Computed values

Ni(N,N,N',N'-tetramethylethylenediamine)Cl$_{2}$* + AlH$_{3}$* → Ni(N,N,N',N'-tetramethylethylenediamine)Cl* + AlH$_{3}$Cl* on Al-terminated Ni$_{2}$Al$_{3}$(10$\bar{1}$1), tmeda: tetramethylethylenediamine | r2SCAN+rVV10//rev-vdW-DF2 (remark: the same calculation in rev-vdW-DF2 missed its lab check; an earlier saddle may be higher) | barrier height from the separately adsorbed reactants: 0.73 eV
reaction of adsorbed Si$_{3}$H$_{8}$ with adsorbed bromine to form adsorbed SiH$_{3}$SiH$_{2}$SiH$_{2}$ and adsorbed HBr on Si/Ti-terminated C54-TiSi$_{2}$(131), with cell axes ordered a < b < c | optB88-vdW//rev-vdW-DF2 (remark: the same calculation in rev-vdW-DF2 missed its lab check; the saddle has no imaginary mode on a rigid slab; close to its periodic image, so may depend on the cell's size) | barrier height from the separately adsorbed reactants: 2.16 eV
reaction Si$_{2}$H$_{6}$* + F* → SiH$_{3}$SiH$_{2}$* + HF* on Si-terminated TaSi$_{2}$(10$\bar{1}$2) precovered with 15.7 F per nm², A = 1.53 nm² | rev-vdW-DF2 (remark: this method missed its lab check on clean surfaces' barriers; the surface itself rearranges; the layer rearranges into a lower form than its reference; it may split as it lands; the layer rearranges into a higher form than its reference, and a lower one may exist; the layer has a lower arrangement that the search missed; the search may have missed a lower arrangement of the layer; may include a further rebuilding of the surface) | barrier height from the separately adsorbed reactants: 2.88 eV
reaction Rh(acac)(CO)2* + O* → Rh(CH3C(O)CHC(CH2)O)(CO)2* + OH* on Rh(100), acac: acetylacetonate | r2SCAN+rVV10//rev-vdW-DF2 (remark: the same calculation in rev-vdW-DF2 missed its lab check) | barrier height from the separately adsorbed reactants: 0.96 eV
the reaction Ir(CH2CHCHCH2)(Cp)* + O* → Ir(CH2CHCHCH2)* + cyclo[CH(O)CHCHCHCH]* on Ir(211) | rev-vdW-DF2 (remark: this method missed its lab check; the path may rise further; a lower minimum lies just before the saddle; only an estimate, as no saddle converged) | barrier height from the separately adsorbed reactants: 2.30 eV
reaction MoCl$_{4}$* + SiH$_{3}$* → MoCl$_{3}$* + SiH$_{3}$Cl* on tetragonal MoSi$_{2}$(110) with a mixed Mo/Si termination | rev-vdW-DF2 (remark: this method missed its lab check) | barrier height from the separately adsorbed reactants: 0.82 eV
the reaction SiH4* + I* → SiH3* + HI* on Si-terminated Mo5Si3(110) | r2SCAN+rVV10//rev-vdW-DF2 (remark: the same calculation in rev-vdW-DF2 missed its lab check; the barrier may be too low, as DFT didn't follow the whole path; a much lower path may exist) | barrier height from the separately adsorbed reactants: 2.55 eV
surface reaction between adsorbed Mo(acac)2 and O yielding Mo(acac)* and CH$_{3}$C(O)$_{2}$CHC(CH$_{3}$)O* at Mo(111), acac: acetylacetonate | r2SCAN+rVV10//rev-vdW-DF2 (remark: the same calculation in rev-vdW-DF2 missed its lab check) | barrier height from the separately adsorbed reactants: 1.51 eV